Calculated properties

- MgP2TiTe6 (C2): DFT (LDA) (remark: not the ground state) electronic DOS g(E_F) 0.605 states/eV per atom, spin polarisation near the Fermi level 14.22 %, largest on-site spin moment 0.115 μB
- Fe4Se3Te (Pmm2): AM05 electronic DOS g(E_F) 1.031 states/eV per atom, spin polarisation near the Fermi level -42.34 %, largest on-site spin moment 1.963 μB
- Zr3Y (Pm-3m): DFT (LDA) (remark: doubtful) electronic DOS g(E_F) 1.730 states/eV per atom
- hcp ruthenium: DFT-PBE (remark: doubtful) electronic DOS g(E_F) 0.821 states/eV per atom
- MoZrP (P-62m), -0.8% (0001) biaxial strain: DFT-PBEsol electronic DOS g(E_F) 0.465 states/eV per atom, total energy per atom referenced to zero strain 2.736 meV atom⁻¹, mean in-plane stress σ_∥ (positive = tensile) -3.346 GPa
- PbSnGe2 (P-4m2), under uniaxial strain of -3% in the [001] direction, other dimensions fixed: DFT-PBE electronic DOS g(E_F) 0.095 states/eV per atom
- Cu5Gd (P6/mmm), +1% (0001) biaxial strain: DFT-PBEsol electronic DOS g(E_F) 0.643 states/eV per atom, spin polarisation near the Fermi level 7.65 %, mean in-plane stress σ_∥ (positive = tensile) 1.669 GPa
- NbRb2PAs (Immm), at the lattice parameters of Rb2VPAs: DFT-PBEsol electronic DOS g(E_F) 1.768 states/eV per atom
- Al2PBi (R-3m): optB88-vdW electronic DOS g(E_F) 0.411 states/eV per atom, average electron speed at the Fermi level 9.703 10⁵ m/s
- Bi2ScNaAs2 (Pmm2): DFT-PBEsol (remark: doubtful) electronic DOS g(E_F) 0.418 states/eV per atom
- CoSb6Te2 (P-62m): DFT-PBE (remark: doubtful) electronic DOS g(E_F) 0.622 states/eV per atom
- B1 indium nitride: DFT-PBE electronic DOS g(E_F) 0.013 states/eV per atom, isotropic shear modulus μ (Hill approximation) 95.22 GPa, Young's modulus (Voigt–Reuss–Hill average) 238.2 GPa, single-crystal elastic constant C11 251.8 GPa, single-crystal elastic constant C12 113.1 GPa, single-crystal elastic constant C44 117.8 GPa
- CdAuP3 (C2/m): PBE+D3(BJ) electronic DOS g(E_F) 0.210 states/eV per atom
- Au2BrI (Amm2), -1% (010) biaxial strain: PBE+D3(BJ) electronic DOS g(E_F) 0.082 states/eV per atom, mean in-plane stress σ_∥ (positive = tensile) -1.315 GPa
- GaPdLi2 (F-43m): vdW-DF2 electronic DOS g(E_F) 0.396 states/eV per atom, average electron speed at the Fermi level 7.914 10⁵ m/s
- Co3Ta3Ge2Si (P-6): DFT-PBEsol electronic DOS g(E_F) 0.752 states/eV per atom
- NbS2, sheet, +3% biaxial strain in its plane: DFT-PBE electronic DOS g(E_F) 1.137 states/eV per atom, total energy per atom referenced to zero strain 24.51 meV atom⁻¹, avg. in-plane σ_2D (tension > 0) 3.787 N/m
- VPbCO (P3m1): DFT-PBEsol electronic DOS g(E_F) 0.199 states/eV per atom, average electron speed at the Fermi level 5.225 10⁵ m/s
- Ti2EuSrO6 (Fm-3m), at p = 9 GPa: DFT-PBEsol electronic DOS g(E_F) 0.406 states/eV per atom, spin polarisation near the Fermi level 64.29 %, largest on-site spin moment 6.459 μB
- AuSbS2 (C2/m), at p = 1 GPa: DFT (LDA) electronic DOS g(E_F) 0.235 states/eV per atom, average electron speed at the Fermi level 8.344 10⁵ m/s
- TaNbGe2Si2 (Cm): DFT-PBEsol electronic DOS g(E_F) 0.285 states/eV per atom
- Ge2InGaTe5 (P3m1): DFT (LDA) electronic DOS g(E_F) 0.410 states/eV per atom
- PtMn3 (P6_3/mmc), +3% axial strain in the [1-100] direction: DFT (LDA) electronic DOS g(E_F) 0.504 states/eV per atom, total energy per atom referenced to zero strain 12.41 meV atom⁻¹, uniaxial stress (tension positive) 11.56 GPa
- SnPbAu4P4 (Amm2), at p = 1 GPa: DFT-PBE electronic DOS g(E_F) 0.345 states/eV per atom
- NbTiO4 (I-4m2): DFT-PBE electronic DOS g(E_F) 0.561 states/eV per atom, spin polarisation near the Fermi level 68.99 %, largest on-site spin moment 0.363 μB
- PtNbS4 (P2/m): DFT (LDA) electronic DOS g(E_F) 0.673 states/eV per atom
- WC-type hafnium nitride: BLYP electronic DOS g(E_F) 0.917 states/eV per atom, average electron speed at the Fermi level 3.084 10⁵ m/s
- NbTi (Pmmn): DFT-PBE electronic DOS g(E_F) 1.031 states/eV per atom
- 1T-TiSSe: revPBE electronic DOS g(E_F) 0.202 states/eV per atom, average electron speed at the Fermi level 2.926 10⁵ m/s
- Mn4Co4CN (P4/mmm): DFT-r2SCAN electronic DOS g(E_F) 0.342 states/eV per atom, spin polarisation near the Fermi level -24.93 %, largest on-site spin moment 3.050 μB
- YGe2 (P6/mmm): revTPSS electronic DOS g(E_F) 0.457 states/eV per atom, average electron speed at the Fermi level 7.331 10⁵ m/s
- 4H-copper, +1% axial strain in the [11-20] direction: DFT-PBEsol electronic DOS g(E_F) 0.298 states/eV per atom, average electron speed at the Fermi level 10.02 10⁵ m/s, total energy per atom referenced to zero strain 0.394 meV atom⁻¹, uniaxial stress (tension positive) 1.418 GPa